DFT results

Formula & System & Theory & Remark & Np↑ − Np↓ in the atom's PAW sphere [electrons] \\
\hline
alpha-aluminium oxide & hafnium-hydrogen pair (Hf_Al–H_i), charge +1, spin 1/2, about C1 symmetry, nucleus: O with 1 H at 1.78 Å and 4 Al at 1.89 to 2.01 Å, 1.78 Å from the atom with the most spin & HSE & this charge is never the stable one & 0.090 \\